Calculated properties

monoclinic HfO2, H–Ca complex (H_i–Ca_Hf), total magnetic moment 1 μB for q = -2 and 0 μB for q = -3, metastable configuration at q = -2 / HSE06 (remark: one charge is never the lowest (negative U); the pair isn't bound at some charges; the host also self-traps holes; from an extrapolated curve; such barriers missed their lab check, and real ones can be far lower) / classical capture barrier from the configuration-coordinate curves (hole capture at charge -3): 0.56 eV
3C-SiC (F-43m), Zn substituting for Si (ZnSi), net magnetization 1 μB (q = -1), 0 μB (q = -2) / HISS (remark: such barriers missed their lab check, and real ones can be far lower) / classical capture barrier from the configuration-coordinate curves (electron capture at charge -1): 0.15 eV / Marcus capture barrier (electron capture at charge -1): 0.22 eV / Marcus capture barrier (hole capture at charge -2): 0.65 eV
θ-Al2O3 (C2/m), Si substituting for Al (SiAl), 4-fold O-coordinated Al site, mean distance 1.77 Å, total magnetic moment 0 μB for q = +1 and 1 μB for q = 0 / HISS (remark: one charge is never the lowest (negative U); from an extrapolated curve; such barriers missed their lab check, and real ones can be far lower) / classical capture barrier from the configuration-coordinate curves (electron capture at charge +1): 0.38 eV / Marcus capture barrier (electron capture at charge +1): 0.38 eV / Marcus capture barrier (hole capture at charge 0): 1.67 eV
ZrHfO4 (Pc), vacancy–Sc complex (VO–ScHf), at an O site coordinated by 2 Hf and 2 Zr (mean distance 2.19 Å), magnetic moment 1 μB in charge state 0 and 0 μB in charge state -1, metastable configuration in charge state 0 / DD-r2SCAN (remark: such barriers missed their lab check, and real ones can be far lower) / classical capture barrier from the configuration-coordinate curves (electron capture at charge 0): 0.26 eV / Marcus capture barrier (electron capture at charge 0): 0.21 eV
sinoite (Si2N2O), Cr substituting for Si (CrSi), net magnetization 3 μB (q = -1), 4 μB (q = -2) / HISS (remark: such barriers missed their lab check, and real ones can be far lower) / classical capture barrier from the configuration-coordinate curves (electron capture at charge -1): 0.25 eV / Marcus capture barrier (electron capture at charge -1): 0.20 eV
monoclinic ZrO2, N substituting for O (NO), O sublattice position coordinated by 3 Zr atoms, mean separation 2.09 Å, total spin magnetization 1 μB (charge state +4), 0 μB (charge state +3), metastable state of the +4 defect / DD-r2SCAN (remark: it has rearranged away from the named sites; one charge is never the lowest (negative U); the spin is unsure; the host also self-traps holes; such barriers missed their lab check, and real ones can be far lower) / classical capture barrier from the configuration-coordinate curves (hole capture at charge +3): 0.04 eV / Marcus capture barrier (hole capture at charge +3): 0.04 eV
C-type Y2O3, Ni substituting for Y (NiY), Y sublattice position coordinated by 6 O atoms, mean separation 2.28 Å, total spin magnetization 2 μB (charge state -1), 1 μB (charge state -2), metastable state of the -1 defect / HISS (remark: one vibration describes it poorly; such barriers missed their lab check, and real ones can be far lower) / classical capture barrier from the configuration-coordinate curves (electron capture at charge -1): 0.03 eV / Marcus capture barrier (electron capture at charge -1): 0.02 eV
tetragonal TiSrO3, Au substituting for Ti (AuTi), net magnetization 0 μB (q = -1), 1 μB (q = -2) / HSE06 (remark: one charge is never the lowest (negative U); depends on the cell's size; may include a distortion of the host itself; from an extrapolated curve; such barriers missed their lab check, and real ones can be far lower) / classical capture barrier from the configuration-coordinate curves (hole capture at charge -2): 0.39 eV
beta-Si3N4, Ge–Ge complex (GeSi–GeSi), total magnetic moment 1 μB for q = -1 and 0 μB for q = -2, metastable configuration at q = -2 / r²SCAN (remark: one charge is never the lowest (negative U); such barriers missed their lab check, and real ones can be far lower) / classical capture barrier from the configuration-coordinate curves (electron capture at charge -1): 0.15 eV / Marcus capture barrier (electron capture at charge -1): 0.14 eV / Marcus capture barrier (hole capture at charge -2): 1.68 eV
anatase (TiO2), Cu substituting for Ti (CuTi), net magnetization 4 μB (q = +1), 3 μB (q = 0) / DD-r2SCAN (remark: the same atoms are lower as another defect; from an extrapolated curve; such barriers missed their lab check, and real ones can be far lower) / classical capture barrier from the configuration-coordinate curves (electron capture at charge +1): 1.12 eV / Marcus capture barrier (electron capture at charge +1): 0.76 eV
diamond cubic Si (Fd-3m), Te–Ge complex (TeSi–GeSi), net magnetization 1 μB (q = +1), 0 μB (q = 0) / HSE06 (remark: depends on the cell's size; from an extrapolated curve; such barriers missed their lab check, and real ones can be far lower) / classical capture barrier from the configuration-coordinate curves (electron capture at charge +1): 0.33 eV
wurtzite AlN (P63mc), B on Al's site next to a vacancy of N, net spin 0 μB at charge +1 and 1 μB at charge 0 / HISS (remark: such barriers missed their lab check, and real ones can be far lower) / classical capture barrier from the configuration-coordinate curves (electron capture at charge +1): 0.19 eV / Marcus capture barrier (electron capture at charge +1): 0.04 eV
monoclinic ZnGaInO4 (P2/m), Sn–N complex (SnGa–NO), with an ordered cation distribution, O site with local environment 2 Ga + 2 Zn, mean neighbour distance 2.03 Å, net spin moment 1 μB when the charge is +1 and 0 μB when it is 0, in a metastable geometry when it is 0 / HSE06 (remark: such barriers missed their lab check, and real ones can be far lower) / classical capture barrier from the configuration-coordinate curves (electron capture at charge +1): 0.06 eV / Marcus capture barrier (electron capture at charge +1): 0.09 eV / classical capture barrier from the configuration-coordinate curves (hole capture at charge 0): 0.07 eV / Marcus capture barrier (hole capture at charge 0): 0.02 eV
zinc-blende ZnS, missing Zn atom (VZn), net magnetization 1 μB (q = -1), 0 μB (q = -2) / HISS (remark: one charge is never the lowest (negative U); such barriers missed their lab check, and real ones can be far lower) / classical capture barrier from the configuration-coordinate curves (electron capture at charge -1): 2.29 eV / Marcus capture barrier (hole capture at charge -2): 0.20 eV
cubic Sc2O3 (Ia-3), F on O's site, net spin 1 μB at charge 0 and 0 μB at charge -1 / DD-r2SCAN (remark: such barriers missed their lab check, and real ones can be far lower) / classical capture barrier from the configuration-coordinate curves (electron capture at charge 0): 0.02 eV / Marcus capture barrier (electron capture at charge 0): 0.02 eV
2H-WSe2 (P63/mmc), Cl on Se's site, net spin 0 μB at charge +1 and 1 μB at charge 0 / HSE06 (remark: such barriers missed their lab check, and real ones can be far lower) / classical capture barrier from the configuration-coordinate curves (hole capture at charge 0): 0.73 eV
rutile SnO2, C substituting for O (CO), net magnetization 1 μB (q = +3), 0 μB (q = +2) / DD-r2SCAN (remark: it has rearranged away from the named sites; the same atoms are lower as another defect; the carrier changes its orbital on the way; one vibration describes it poorly; such barriers missed their lab check, and real ones can be far lower) / classical capture barrier from the configuration-coordinate curves (hole capture at charge +2): 0.05 eV
alpha-quartz SiO2, Ge–C complex (GeSi–CSi), net magnetization 1 μB (q = +1), 0 μB (q = 0) / HISS (remark: one vibration describes it poorly; the carrier changes its orbital on the way; from an extrapolated curve; such barriers missed their lab check, and real ones can be far lower) / classical capture barrier from the configuration-coordinate curves (hole capture at charge 0): 0.38 eV / Marcus capture barrier (hole capture at charge 0): 0.19 eV
B1 MgO, Au substituting for Mg (AuMg), net magnetization 1 μB (q = 0), 0 μB (q = -1) / HISS (remark: such barriers missed their lab check, and real ones can be far lower) / classical capture barrier from the configuration-coordinate curves (electron capture at charge 0): 0.71 eV / Marcus capture barrier (electron capture at charge 0): 0.80 eV / Marcus capture barrier (hole capture at charge -1): 1.13 eV
monoclinic Ga2O3, vacancy–C complex (VO–CO), on O bonded to 3 Ga at 1.91 Å on average and O bonded to 4 Ga at 2.01 Å on average, magnetization 1 μB per cell at charge +1 and 0 μB per cell at charge 0, not the lowest-energy form at charge +1 / r²SCAN (remark: one charge is never the lowest (negative U); the host also self-traps holes; such barriers missed their lab check, and real ones can be far lower) / classical capture barrier from the configuration-coordinate curves (hole capture at charge 0): 0.11 eV / Marcus capture barrier (hole capture at charge 0): 0.05 eV
zinc-blende GaP (F-43m), Nb substituting for Ga (NbGa), net magnetization 1 μB (q = +1), 2 μB (q = 0) / HISS (remark: from an extrapolated curve; such barriers missed their lab check, and real ones can be far lower) / classical capture barrier from the configuration-coordinate curves (hole capture at charge 0): 0.35 eV
zinc-blende GaAs (F-43m), Ir substituting for Ga (IrGa), net magnetization 1 μB (q = +1), 2 μB (q = 0) / DD-r2SCAN (remark: the spin is unsure; from an extrapolated curve; such barriers missed their lab check, and real ones can be far lower) / classical capture barrier from the configuration-coordinate curves (electron capture at charge +1): 0.80 eV / classical capture barrier from the configuration-coordinate curves (hole capture at charge 0): 0.36 eV
ZB InP, Sb substituting for In (SbIn), net magnetization 0 μB (q = +2), 1 μB (q = +1) / HISS (remark: from an extrapolated curve; such barriers missed their lab check, and real ones can be far lower) / classical capture barrier from the configuration-coordinate curves (electron capture at charge +2): 0.10 eV
zinc-blende GaSb (F-43m), O substituting for Sb (OSb), total magnetic moment 1 μB for q = 0 and 0 μB for q = -1, metastable configuration at q = -1 / HISS (remark: one charge is never the lowest (negative U); such barriers missed their lab check, and real ones can be far lower) / classical capture barrier from the configuration-coordinate curves (electron capture at charge 0): 0.02 eV / Marcus capture barrier (electron capture at charge 0): 0.00 eV / Marcus capture barrier (hole capture at charge -1): 0.11 eV
bixbyite In2O3 (Ia-3), Au on In's site, on the In site with 6 O neighbours at a mean 2.18 Å, net spin 0 μB at charge +2 and 1 μB at charge +1 / r²SCAN (remark: one charge is never the lowest (negative U); from an extrapolated curve; such barriers missed their lab check, and real ones can be far lower) / classical capture barrier from the configuration-coordinate curves (electron capture at charge +2): 0.02 eV / Marcus capture barrier (electron capture at charge +2): 0.01 eV
wurtzite ZnO (P63mc), Ir substituting for Zn (IrZn), net magnetization 0 μB (q = +3), 1 μB (q = +2) / DD-r2SCAN (remark: from an extrapolated curve; such barriers missed their lab check, and real ones can be far lower) / classical capture barrier from the configuration-coordinate curves (electron capture at charge +3): 0.25 eV
α-GaN, Ge–Fe complex (GeGa–FeGa), net magnetization 5 μB (q = +1), 4 μB (q = 0) / r²SCAN (remark: such barriers missed their lab check, and real ones can be far lower) / classical capture barrier from the configuration-coordinate curves (electron capture at charge +1): 0.00 eV / Marcus capture barrier (electron capture at charge +1): 0.00 eV / classical capture barrier from the configuration-coordinate curves (hole capture at charge 0): 1.22 eV / Marcus capture barrier (hole capture at charge 0): 1.27 eV
hexagonal La2O3 (P-3m1), interstitial O, net spin 1 μB at charge -1 and 0 μB at charge -2 / r²SCAN (remark: one charge is never the lowest (negative U); the host also self-traps holes; from an extrapolated curve; such barriers missed their lab check, and real ones can be far lower) / classical capture barrier from the configuration-coordinate curves (hole capture at charge -2): 0.00 eV / Marcus capture barrier (hole capture at charge -2): 0.00 eV
diamond-cubic Ge (Fd-3m), As–vacancy pair (E center) (VGe–AsGe), net magnetization 1 μB (q = -2), 0 μB (q = -3) / DD-r2SCAN (remark: less sure for a partly filled level; depends on the cell's size; such barriers missed their lab check, and real ones can be far lower) / classical capture barrier from the configuration-coordinate curves (electron capture at charge -2): 0.02 eV / Marcus capture barrier (electron capture at charge -2): 0.03 eV / Marcus capture barrier (hole capture at charge -3): 1.47 eV
h-BN (P63/mmc), Mg on B's site, net spin 2 μB at charge +1 and 1 μB at charge 0 / HSE06 (remark: it has rearranged away from the named sites; such barriers missed their lab check, and real ones can be far lower) / classical capture barrier from the configuration-coordinate curves (hole capture at charge 0): 0.09 eV / Marcus capture barrier (hole capture at charge 0): 0.07 eV
argutite (GeO2), Ni substituting for Ge (NiGe), net magnetization 1 μB (q = -1), 2 μB (q = -2) / DD-r2SCAN (remark: a lower electronic state was found; such barriers missed their lab check, and real ones can be far lower) / classical capture barrier from the configuration-coordinate curves (electron capture at charge -1): 0.42 eV / Marcus capture barrier (electron capture at charge -1): 0.49 eV / Marcus capture barrier (hole capture at charge -2): 0.39 eV
wurtzite BeO, H in an interstitial position (H_i), total magnetic moment 0 μB for q = +1 and 1 μB for q = 0, metastable configuration at q = 0 / HSE06 (remark: one charge is never the lowest (negative U); from an extrapolated curve; such barriers missed their lab check, and real ones can be far lower) / classical capture barrier from the configuration-coordinate curves (electron capture at charge +1): 0.02 eV / Marcus capture barrier (electron capture at charge +1): 0.03 eV / Marcus capture barrier (hole capture at charge 0): 1.01 eV